- Mo2Co (space group Fm-3m): DFT (PBEsol) lattice constant a 5.671 Å, mass density 9.133 g/cm3, mean distance to the closest neighbouring atom 2.456 Å, d_min(Co–first shell) 2.456 Å, longest Co bond length in the first coordination shell 2.456 Å
- HfNF (space group F-43m): GW (G₀W₀@LDA) (remark: doubtful: the step to a band edge, which was taken from another method's bands, may not hold here) computed electronic band gap 5.54 eV
- PdNiGeSi (space group Pmn2_1), +1.5% biaxial strain in the (001) plane: TPSS DOS within ~0.2 eV of E_F 0.258 states/eV per atom, strain energy per atom 4.416 meV per atom, average in-plane stress (σ_xx + σ_yy)/2 (tensile > 0) 3.257 GPa
- CrWN2 (space group P-6m2): revPBE (remark: doubtful) total magnetic moment per atom 0.31 μB/atom
- ordered Cd0.8Zn0.2Se0.8Te0.2 (space group R3m), +1% uniaxial strain along [0001]: MACE-MPA-0+D3(BJ) (machine-learned potential) strain energy per atom 0.499 meV per atom, uniaxial normal stress (compression negative) 0.561 GPa
- NaLiAsPN4 (space group I-4), +0.75% uniaxial strain along [001]: DFT (PBEsol) volume 11.0 Å³/atom
- monoclinic Rb2MoO4, +2.25% uniaxial strain along [100]: DFT (PBEsol) (remark: doubtful) average electron effective mass 1.87 mₑ
- Au2AgIn (space group Pmm2): rev-vdW-DF2 E_f -0.12 eV atom⁻¹